DFT results

GdV6Sn6 (P6/mmm), Bi substituting for Sn (6-fold site), 1 in 18
functional: r²SCAN
energy of substitution: 0.69 eV

PdV$_2$Te$_6$, Ir$_{V}$ center in a sheet, on 1 of 6 sublattice sites
functional: r²SCAN
remark: doubtful: the cells may be in different spin or electronic states, so their differences needn't come from the stated change
energy of substitution: -1.94 eV

Sn3GeSi10 (Cm), Ga substituting for Si (site 9 of 10), 1 in 50
functional: r²SCAN
energy of substitution: -0.21 eV

Tl$_3$BS$_3$ (P2$_1$/m), Co$_{B}$ center, on 1 of 4 sublattice sites
functional: LDA
remark: doubtful: it includes the strain energy of another functional's geometry
energy of substitution: 1.79 eV

silver(II) sulfate (AgSO$_4$) (P-1), Br$_{S}$ center, on 1 of 6 sublattice sites
functional: r²SCAN+rVV10
remark: doubtful: it includes the strain energy of another functional's geometry
energy of substitution: 7.79 eV

HgZnSn2Sb4 (I-4), In substituting for Sn (site 2 of 2), 1 in 8
functional: PBEsol
energy of substitution: -0.07 eV

ordered Cd$_{0.5}$Zn$_{0.5}$Te (P3m1), substitutional vanadium impurity at the zinc site, on 1 of 9 sublattice sites
functional: PBEsol
energy of substitution: 1.65 eV

Sr2OTe (Cmcm), Sb substituting for Te, 1 in 8
functional: r²SCAN
energy of substitution: 2.23 eV

Zr5Te6 (P-3m1), Hf substituting for Zr (site 4 of 4), 1 in 15
functional: r²SCAN
energy of substitution: 0.51 eV

UPS (P4/nmm), Cl$_{S}$ center, on 1 of 8 sublattice sites
functional: PBEsol
energy of substitution: 0.85 eV

Ba$_3$In$_2$O$_5$Se (P4/mmm), Bi$_{Se}$ center, on 1 of 4 sublattice sites
functional: SOGGA
remark: doubtful: it includes the strain energy of another functional's geometry
energy of substitution: 2.80 eV

L12 Pd$_3$Sn, Sb$_{Pd}$ center, on 1 of 24 sublattice sites
functional: mBEEF
remark: doubtful: it includes the strain energy of another functional's geometry
energy of substitution: 1.19 eV